DFT results

| formula | case | method | remark | ¹⁷O quadrupole coupling C_Q (eQV_zz/h) [MHz] | quadrupolar asymmetry |
|---|---|---|---|---|---|
| InGaZnO$_4$ (amorphous, quench rate = 270 K/ps) | O atom (bonded to 2 Ga and 1 Zn; 3.44 Å from the defect) at an O vacancy holding two H (charge 0; as two H on metals; the missing O was bonded to 2 In, 1 Ga and 1 Zn; nearest metals Ga at 1.8 Å, In at 2.2 Å, In at 2.3 Å, Zn at 2.3 Å and In at 3.6 Å) | DFT (r2SCAN) | such values missed their lab check; a learned potential made the glass | 5.43 | 0.22 |